Simulation summary

crystal	space group	method	result
triclinic RuP3	P-1	derived from G₀W₀@HSE06	Eg(G0W0) − Eg(HSE06) -0.22 eV
Mg3V2O8	Cmce	r²SCAN	optical dielectric constant 3.57